Calculated properties

With GGA-PBEsol, we obtain for tetragonal Pb$_{2}$SnSrTe$_{4}$ in P4/mmm, no. 123 (shear strain of +1.5% between the [110] and [001] directions) a hole mass (harmonic mean over directions) of 0.136 m_e, an energy relative to the unstrained cell of 0.284 meV/atom and a shear stress of 0.178 GPa.

Calculations on rhombohedral IPSr$_{2}$ in R$\bar{3}$m, no. 166 (using the Sr$_{2}$AsI cell parameters) with r²SCAN (remark: doubtful) yield a hole mass (harmonic mean over directions) of 0.877 m_e.

With r2SCAN+D3(BJ), we obtain for monoclinic PdPt$_{5}$S$_{12}$ in C2/m, no. 12 (uniaxial strain ε = -0.8% along [100]) (remark: doubtful) a hole mass (harmonic mean over directions) of 0.970 m_e.

Calculations on tetragonal O$_{3}$SnZr in P4mm, no. 99 (uniaxial strain ε = -1% along [110]) with rSCAN yield a hole mass (harmonic mean over directions) of 0.531 m_e.